DFT results

rVV10 predicts that ordered Sn$_{0.5}$Ge$_{0.5}$Se$_{0.5}$Te$_{0.5}$ in #11 has a formation energy of -0.23 eV/atom.
DFT (LDA) gives Li$_{2}$MgSnSe$_{4}$ in #82 a formation energy of -0.93 eV/atom.